Computed values

With r2SCAN+rVV10, we obtain for the (11-20) surface of KMnVF6 in P312 (5.5 Å film) a net spin moment of 0.78 μB per atom.
With HISS, we obtain for Dy1 Se1 in Fm-3m, no. 225 a net spin moment of 2.02 μB per atom.
Calculations on the (11-20) face of Co1 Ni4 Pd1 in P3m1, no. 156 (slab thickness = 6.3 Å) with HSE (remark: doubtful: the run may have ended in a false, metastable or unconverged electronic or spin state) yield a net spin moment of 0.98 μB per atom.
Calculations on the (10-11) face of Co1 Rh4 in R-3m, no. 166 (slab thickness = 6.9 Å) with BEEF-vdW yield a net spin moment of 0.47 μB per atom.
Calculations on the (001) face of Ag1 Cu1 F3 in Pnma, no. 62 (slab thickness = 5.5 Å) with GGA-PBEsol (remark: doubtful) yield a net spin moment of 0.00 μB per atom.
Calculations on Fe7 Si1 in I4/mmm, no. 139 with GGA-PBEsol yield a net spin moment of 1.69 μB per atom.
Calculations on a film, in (100) orientation, of Rh7 V3 (≈13-Å-thick layer, film plane {110} in the underlying cubic frame, outermost Rh exchanged for Co) with GGA-PBEsol (remark: doubtful) yield a net spin moment of 0.08 μB per atom.
With r²SCAN, we obtain for a film, in (11-20) orientation, of Cu1 Gd1 O2 (thickness ≈ 7 Å, indices referred to the ordered cell, Co substituted for the outermost Gd) a net spin moment of 1.38 μB per atom.